Calculated properties

[PBEsol on rescaled r2SCAN geometries] Mo3Al in Pm-3n, free-standing 0.81 nm diameter [110] nanowire, 24 atoms per repeat, as Al6Mo18 (remark: functionals differ widely on its moments; its moments gain little, and may vanish with more k-points): density of states at the Fermi level = 0.966 states/(eV atom)
[r2SCAN on PBEsol geometries] orthorhombic nickel monosilicide (NiSi) in Pnma, Al randomly substituted for Si, 12.0 defects per 100 lattice sites, i.e. 24% of the Si sublattice (remark: a cell changed shape, which a film might not allow): density of states at the Fermi level = 0.23 states/(eV atom)
[PBEsol] cubic tantalum (Ta) in Im-3m, Mo randomly substituted for Ta, N_defects/N_sites = 6.0/100: density of states at the Fermi level = 1.1 states/(eV atom)
[PBEsol on rescaled r2SCAN geometries] tetragonal Al3Hf in I4/mmm, freestanding 2.35 nm thick membrane with (112) surface orientation, made, Al3Ti-type (D0₂₂), slab of 10 atomic layers: density of states at the Fermi level = 0.409 states/(eV atom)
[r2SCAN on PBEsol geometries] trigonal Ni2Al3 in P-3m1, N randomly substituted for Ni, 6.0 defects per 100 lattice sites, i.e. 15% of the Ni sublattice (remark: many defects may have changed form on relaxing): density of states at the Fermi level = 0.25 states/(eV atom)
[PBEsol on rescaled r2SCAN geometries] PdSi in Pnma, free-standing 0.47 nm diameter [010] nanowire, 4 atoms per repeat, as Pd2Si2: density of states at the Fermi level (broadened, with the Fermi level inside its gap) = 0.0907 states/(eV atom)
[r2SCAN on PBEsol geometries] Ru in P63/mmc, randomly placed Nb atoms on Ru sites, 6.2 per 100 lattice sites: density of states at the Fermi level = 0.77 states/(eV atom)
[PBEsol] cubic scandium trialuminide (Al3Sc) in Pm-3m, Ar randomly substituted for Sc, 2.9 defects per 100 lattice sites, i.e. 12% of the Sc sublattice: density of states at the Fermi level = 0.34 states/(eV atom)
[r2SCAN] ScAl in Pm-3m, free-standing 0.51 nm thick (100) film, 3 atomic layers, both faces Al-terminated (remark: another spin state competes): density of states at the Fermi level = 0.696 states/(eV atom)
[r2SCAN] cubic cobalt monosilicide (CoSi) in P2_13, freestanding 0.62 nm thick membrane with (110) surface orientation, made, Si-terminated 12-layer film, both faces cut 0.58 Å above the next Co/Si layer, one-sided ordered O adsorption of 3.7 atoms/nm² on the top (remark: magnetic here, unlike the bulk, perhaps spuriously; functionals differ widely on its moments): density of states at the Fermi level (per atom of the conductor) = 0.0999 states/(eV atom)
[r2SCAN] orthorhombic titanium disilicide (TiSi2) in Cmcm, freestanding 1.07 nm thick membrane with (001) surface orientation, made, thickness of 6 atomic planes: density of states at the Fermi level = 0.276 states/(eV atom)
[r2SCAN on PBEsol geometries] cubic copper (Cu) in Fm-3m, Co randomly substituted for Cu, 12.0 per 100 host sites, ferromagnetic initial configuration (remark: from only two cells; this functional tends to overestimate metals' moments): density of states at the Fermi level = 0.37 states/(eV atom)